{"compound": "rhombohedral barium titanate (21-31) surface", "method": "DFT-r2SCAN", "surface energy [J/m2]": 1.21}
{"compound": "Ti2MoHg", "space_group": "P4/mmm", "method": "r2SCAN+rVV10", "density [g/cm³]": 9.65, "cohesive energy [eV/atom]": 4.35, "states at Fermi level [per eV per atom]": 0.747}
{"compound": "KPdSn3", "space_group": "I4mm, no. 107", "method": "DFT-r2SCAN", "volume [Å³/atom]": 26.9}
{"compound": "AlCsTe4Zn2", "space_group": "P3221, no. 154", "method": "HSE06+D3", "calculated least direct gap [eV]": 2.11, "calculated band gap with spin-orbit coupling [eV]": 1.84, "density [g/cm³]": 5.37, "energy above competing phases [meV/atom]": 98}
{"compound": "Ge4Li7NaS8Se8Zn4", "space_group": "P1, no. 1", "method": "r2SCAN+rVV10", "volume [Å³/atom]": 21.8}
{"compound": "HfRu2Sc (331) surface", "space_group": "Fm-3m, no. 225", "method": "DFT-r2SCAN", "surface energy [J/m2]": 2.54}
{"compound": "O4PbSr3", "space_group": "Fmm2, no. 42", "method": "DFT-HSE06", "volume [Å³/atom]": 17.4}
{"compound": "CoEuP", "space_group": "P63/mmc, no. 194", "method": "DFT-r2SCAN", "shear modulus [GPa]": 45, "Young's modulus [GPa]": 115}